Simulation summary

Crystal & System & Theory & Remark & Result \\
\hline
adsorbate-free Ru(0001) & N atom (in H3NSi3; bonded to 3 Si, and to Ru of the surface) of reacted trisilylamine (split into H6NSi3 (on Ru) and 3 × H (on Ru)), adsorbed at an areal density of 0.99/nm² & r²SCAN+rVV10 & other products may be lower & shortest N–Si bond length 1.80 Å; length of the longest nitrogen–silicon bond 1.82 Å; adsorbate–substrate bond distance d(N–Ru) 2.20 Å; height z (z = 0 at the top heavy atom of the adsorbate-free surface) 2.2 Å \\
amorphous Si3N4 with 4.3 NH2 and 4.3 NH per nm² & surface N atom (bonded to 3 Si, and to C of the adsorbate; 1.4 Å below the adsorbate-free surface's top heavy atom) beside intact adsorbed MeCHO, coverage 0.86 per nm² & r²SCAN+rVV10 & one small patch, and a learned potential made the glass; the surface is metastable, as it has a lower form; at best metastable, as a reacted form is lower & shortest N–Si bond length 1.85 Å; length of the longest nitrogen–silicon bond 1.92 Å; d(N–C_ads) 1.53 Å \\